First-principles data

Task: estimate the AM05 result for the cesium molybdenum arsenide Cs2Mo3As3 (space group P-6m2, no. 187).
Answer: electronic DOS in a window of about ±0.4 eV centered on the Fermi energy 0.569 states/eV per atom

Q: What does HSEsol give for the cobalt aluminum silicide Co3Al3Si (space group R-3m, no. 166)?
A: The electronic DOS in a window of about ±0.4 eV centered on the Fermi energy is 0.254 states/eV per atom, the near-EF spin polarization is 22.98 % and the maximum spin magnetic moment on a single atom is 0.636 μB.